DFT results

DFT-r2SCAN gives Zn4Ni15Hf (space group P4/mmm) an average volume per atom of 11.3 Å³/atom. DFT-r2SCAN predicts that ZrCu2TlF8 (space group C2/m) has an average volume per atom of 16.1 Å³/atom. DFT-r2SCAN gives MnFeRh6 (space group P4/mmm) an average volume per atom of 13.6 Å³/atom. DFT-r2SCAN predicts that In2Pd4YCa (space group P-6m2) has an average volume per atom of 20.4 Å³/atom. r2SCAN+U gives yttrium nickel manganite (space group C2/m) an average volume per atom of 10.9 Å³/atom. DFT-r2SCAN predicts that Ba2Au3AlSn4 (space group P-4m2) has an average volume per atom of 26.2 Å³/atom. r2SCAN+rVV10 predicts that C6H14N4O4S (space group C2/c) has an average volume per atom of 8.3 Å³/atom. DFT-r2SCAN predicts that SnZr4S8 (space group R-3m) has an average volume per atom of 24.2 Å³/atom.